Mg2MnIrO6 (R3) by r²SCAN+U => magnetic moment 0.2 Bohr magnetons per atom
Rb2CdH4 (Pnma) by r2SCAN meta-GGA => energy separation ΔE to the next valence band 0.00 eV
C16H20Cu2MgN2O22 (P-1) by r²SCAN+rVV10 => average QTAIM atomic volume of N 7.2 Å^3, average QTAIM atomic volume of H 2.4 Å^3, average QTAIM atomic volume of Cu 9.9 Å^3, average QTAIM atomic volume of Mg 4.6 Å^3, average QTAIM atomic volume of C 8.2 Å^3, average QTAIM atomic volume of O 15.6 Å^3
CaTi2O4 (Pnma) by r²SCAN+U => conduction-band effective mass along a 2.0 m_e, electron m* (∥ b) 3.5 m_e, effective electron mass in the c direction 8.0 m_e
Nb5W3 (P4/mmm) by r2SCAN meta-GGA => unscreened Drude plasma energy 7.19 eV, lowest of the three principal unscreened plasma energies 6.00 eV, first (lowest) plasmon energy 14.17 eV, localized surface plasmon resonance quality factor −ε1/ε2 at 633 nm 0.09, total solar absorptance of an opaque surface 33 %, luminous transmittance of a 10 nm thick film 18 %
EuHfSi2O7 (C2) by r2SCAN meta-GGA => Eu 5d orbital occupancy per atom 0.8, band center ε_5d − E_VBM of occupied Eu states -7.14 eV, Eu 4f orbital occupancy per atom 6.9, band center ε_4f − E_VBM of occupied Eu states -0.09 eV, Hf 5d orbital occupancy per atom 1.6, band center ε_5d − E_VBM of occupied Hf states -7.85 eV
ScMgPtZn (F-43m) by r2SCAN meta-GGA => average QTAIM atomic volume of Sc 10.7 Å^3, average QTAIM atomic volume of Mg 5.7 Å^3, average QTAIM atomic volume of Pt 31.3 Å^3, average QTAIM atomic volume of Zn 20.2 Å^3
Hg(AsF6)Br (P1) by r²SCAN+rVV10 => electron band mass 0.44 m_e
Cd2(SeO4)(OH)2 (C2/c) by r²SCAN shifted to the HSE06 gap => index of refraction at 8° to the a-axis for a wavelength of 589 nm 1.77, nb(589 nm) 1.78, 589 nm index of refraction with vibration direction nearly normal to (001) 1.79
C15H10ClN3O5 (P-1) by r²SCAN+rVV10 => dNN(C–Cl) 1.73 Å
Sr2Au3Zn4Sn (P-4m2) by r2SCAN meta-GGA => average QTAIM atomic volume of Sr 19.3 Å^3, average QTAIM atomic volume of Au 28.4 Å^3, average QTAIM atomic volume of Zn 16.8 Å^3, average QTAIM atomic volume of Sn 25.8 Å^3
C18H14OS2 (P-1) by r²SCAN+rVV10 => average partial charge on carbon by Bader partitioning -0.01 e, average partial charge on hydrogen by Bader partitioning 0.06 e, average partial charge on oxygen by Bader partitioning -1.15 e, average partial charge on sulfur by Bader partitioning 0.26 e